When K2MnWO6 (No. 225) is calculated with r²SCAN, the cell volume per atom is 11.3 A^3/atom.